First-principles data

compound, space group, system, theory, result
4H-carborundum, P63mc, "defect pair of a fluorine-for-carbon substitution and carbon on the silicon site, 4H polytype, charge 0, spin 1/2, on the hexagonal site of Si and the quasi-cubic site of C, about Cs symmetry, nucleus: Si with 4 C at 1.87 to 2.00 Å, 3.22 Å from the atom with the most spin", DD-PBE0 on HSE06 geometries, net spin on the atom (in its Voronoi cell) 0.040 electrons
monoclinic zirconium oxide, P21/c, "defect pair of the oxygen vacancy and a silicon-for-zirconium substitution, defect charge 0, O site with CN = 3, host d(O–Zr) = 2.05–2.16 Å", r²SCAN, Bader charge of O (one atom 3.1 Å from the defect's centre) -1.39 e; Bader charge of Zr (one atom 3.1 Å from the defect's centre) 2.61 e; Bader charge of O (one atom 3.2 Å from the defect's centre) -1.31 e; Bader charge of O (one atom 3.4 Å from the defect's centre) -1.31 e; Bader charge of O (one atom 3.5 Å from the defect's centre) -1.30 e; Bader charge of Zr (one atom 3.8 Å from the defect's centre) 2.66 e